Simulation summary

fcc Rh Σ3(112)[1-10] symmetrical tilt grain boundary with P solute, lowest-energy site, one solute atom per 0.71 nm²
functional: DFT (r2SCAN)
shortest P-Rh distance from the solute: 2.19 Å
net Bader charge of the P solute: 0.26 e
V_Voronoi of the P solute: 10.5 Å³

wurtzite AlN (#186), point defect H_i, charge 0, spin 1/2, about C3v symmetry, nucleus: Al with 4 N at 1.89 Å, 3.8 Å from the atom with the most spin, mean of 3 alike
functional: PBEsol on HSE06 geometries
remark: this charge is never the stable one
aluminum-27 nuclear quadrupole coupling eQV_zz/h: 1.53 MHz
atomic spin population (Voronoi partitioning): 0.004 electrons

AlB2-type ZrB2 (P6/mmm), r2SCAN structure
functional: DFT-PBEsol
product of bulk resistivity and electron mean free path for current along a, with constant mean free path: 22.5 ×10⁻¹⁶ Ω m²
c-axis ρ₀λ figure of merit in the constant-mean-free-path approximation: 25.1 ×10⁻¹⁶ Ω m²
ρ0λ from the directionally averaged conductivity in the constant-mean-free-path approximation: 23.3 ×10⁻¹⁶ Ω m²

reaction Ru(tmm)(CO)3(g) + 4 (CH3)2NNH2(g) → Ru(s) + 4 CH3NCH2(g) + 4 HCN(g) + 3 CO(g) + 7 H2(g), tmm: trimethylenemethane
functional: rev-vdW-DF2
remark: this method missed its lab check, putting depositions too far uphill
reaction energy without zero-point or thermal corrections: 9.69 eV
Gibbs reaction energy at 200 °C, all gases at 1 bar each: -1.44 eV
Gibbs reaction energy at 300 °C, all gases at 1 bar each: -3.31 eV
Gibbs reaction energy at 400 °C, all gases at 1 bar each: -5.19 eV

surface reaction Si2H6_ads + Br_ads → SiH3SiH2_ads + HBr_ads on Si-terminated NbSi2(10-12)
functional: rev-vdW-DF2
remark: this method missed its lab check
activation barrier with respect to the separately adsorbed reactants: 1.53 eV

bare NiSi(010), in the setting Pnma, whose b is the shortest axis versus amorphous SiO2 with 4.1 OH per nm², initial uptake of HfCl4 after the inhibitor (dimethylamino)trimethylsilane (100 Pa; a full layer wherever it stays), under 10 Pa of precursor
functional: transition-state theory on optB88-vdW//r2SCAN+rVV10 (no better than guessing on published processes)
remark: r2SCAN+rVV10 missed its lab check on sticking probabilities; first steps on ideal surfaces, not a film's selectivity; one patch of a glass that a learned potential made; the limits are for a further step that takes 1 s or no time; the slab has a lower form; this approach missed its lab check on selectivity; uptake on NiSi(010) may be too high; uptake on SiO2 may be too high
lower limit of lg(r_NiSi(010)/r_SiO2) at 150 °C: 11.6
lower limit of lg(r_NiSi(010)/r_SiO2) at 250 °C: 7.1
log10 of the NiSi(010)/SiO2 uptake rate ratio, upper limit, at 150 °C: 12.7
log10 of the NiSi(010)/SiO2 uptake rate ratio, upper limit, at 250 °C: 11.2

Ge-I, (O_i–O_i) defect complex, at the measured lattice, charge 0, atom: O with 2 Ge at 1.79 to 1.82 Å, part of the defect
functional: DFT (r2SCAN)
ground-state Bader charge of O: -1.21 e

Ruddlesden–Popper (RP) compound Sr3Ti2O7, (001) film clamped to the lattice of SrVO3, space group Ccce
functional: DFT-PBEsol
remark: not checked against measurements
strain energy with respect to the stress-free structure: 114.5 meV per formula unit
average in-plane normal stress (positive in tension): -5.8 GPa
biaxial strain (positive = tensile): -1.95 %

reaction Ti(CH3CH(CH3)O)(CH3C(CH3)O)* → Ti(CH3CH(CH3)O)* + CH3C(CH3)O* on N/Ti-terminated TiN(100)
functional: rev-vdW-DF2
remark: this method missed its lab check
activation energy from the adsorbed reactant: 2.58 eV

free-standing (101) slab of tetragonal (P42/nmc) ZrO2 with 5 cation layers, Miller indices referred to a 3.6 × 3.6 × 5.2 Å cell, 3 NH3 adsorbed per 45 Å² surface cell on each side
functional: LDA on r2SCAN+rVV10 geometries
remark: not checked against measurements
bulk energy of the parent phase with respect to monoclinic P21/c bulk: 54.7 meV per cation

V_O near the Si4O5N2/Si(001) interface, 4.7 Å into the amorphous Si4O5N2 from interface 1, total charge 0, reaction: among the atoms of Si-Si + H2, a step that breaks H-H and forms Si-H and Si-H
functional: hybrid DFT (HSE06)
remark: one path at one site in one model; may include a change elsewhere in the stack; not checked against measurements
EIS − E(site⁰) − E(H2, gas): 0.18 eV
formation energy of the final state from the neutral site and gas-phase H2: -2.57 eV

MgF2(110), ligand transfer F* + Si(CH3)4 → CH3* + SiF(CH3)3, which hands CH3 to a top Mg atom (originally bonded to 5 F), in-plane supercell area: 1.58 nm2
functional: HSE06-D3(BJ)//r2SCAN+rVV10
remark: r2SCAN+rVV10 missed its lab check on barriers
activation energy from the adsorbed state: 2.58 eV
TS energy relative to separated reactants: 1.60 eV
reverse barrier from the adsorbed products: 0.74 eV
overall activation barrier including product desorption (maximum energy increase from any state to a subsequent one): 2.58 eV

In-Ga-Zn oxide (amorphous, 5:1:6 metal atomic ratio), Zn atom (neighbours O at 1.89, 1.96 and 2.06 Å; H at 1.63 Å; nearest metal Zn at 2.79 Å; 1.63 Å from the defect) at interstitial H (charge 0; as H on metal; nearest metals Zn at 1.6 Å, Zn at 1.8 Å, Zn at 2.4 Å, Zn at 3.2 Å and Zn at 3.3 Å)
functional: LAK on r2SCAN geometries
remark: a learned potential made the glass; the structure isn't a minimum in HSE06; the isotropic part lacks core polarization; this form is never the stable one in HSE06
isotropic part of the ⁶⁷Zn hyperfine interaction: 27.4 MHz
smallest-magnitude ⁶⁷Zn A-tensor principal component: 18.7 MHz
principal ⁶⁷Zn HFCC (middle in magnitude): 22.7 MHz
largest-magnitude principal value of the ⁶⁷Zn hyperfine tensor: 40.8 MHz

baddeleyite-type (P21/c) HfO2 with 3.12% of O sites left empty and no charge compensation of the vacancies, epitaxially matched to polar-phase (111) at -2% in-plane biaxial strain, oriented to minimize its own energy, Hf32O62 cell
functional: HSE06 on r2SCAN+rVV10 geometries
remark: not checked against measurements; the monoclinic phase is strongly distorted
calculated band-gap energy (counting any defect levels): 2.11 eV

F-43m InAs containing 2.8×10²⁰ cm⁻³ of Be_In defects (1.56% of In sites), without spin-orbit coupling, r2SCAN+rVV10 cell size and shape kept as before doping, periodically spaced neutral dopants
functional: TASK on r2SCAN geometries
remark: the same calculation in HSE06 missed its lab check
calculated shift in bandgap energy from the undoped to the doped crystal (host-like band edges): 0.016 eV

H/Si(001)-(2×1) with unrebonded SB-type steps, reaction Cl(g) + H* → HCl(g) (abstraction by a radical) at a surface Si atom at a step's edge, 4.73 nm² simulation cell
functional: r2SCAN+rVV10
remark: not checked against measurements; an electron probably moves on adsorption; other bonds change too; the surface has already gained unpaired spins
adsorption energy of the reactant before it reacts (negative values mean binding): -1.89 eV